[r²SCAN] elemental gallium-III (I4/mmm, #139), nonmagnetic calculation: energy of formation = 0.14 eV per atom
[r2SCAN+rVV10] Ru2P2Se (P21/c, #14): energy of formation = -0.56 eV per atom
[r2SCAN+rVV10] InBS3 (Cm, #8): energy of formation = -0.55 eV per atom
[r²SCAN] strontium tin ruthenium oxide Sr4SnRuO8 (P4/mmm, #123): energy of formation = -2.48 eV per atom
[r²SCAN] lithium indium oxide Li4InO2 (Immm, #71): energy of formation = -1.60 eV per atom
[r2SCAN+rVV10] Sc-Ni-Zn-Bi compound ScNiZn3Bi4 (Pm, #6): energy of formation = -0.20 eV per atom
[r²SCAN] KAlBi (P21/c): energy of formation = -0.27 eV per atom
[r2SCAN+rVV10] AlSi2Bi (C2/m, #12), nonmagnetic calculation: energy of formation = 0.07 eV per atom
[r²SCAN] gallium tantalum nitride GaTa3N6 (Pna21, #33): energy of formation = -1.04 eV per atom
[r²SCAN] strontium copper fluoride SrCu2F6 (C2/c, #15): energy of formation = -2.61 eV per atom
[r²SCAN] Ba3RuP3 (P-1): energy of formation = -0.93 eV per atom
[r²SCAN] iron cobalt aluminum silicide Fe2Co4AlSi (P4/mmm, #123): energy of formation = -0.42 eV per atom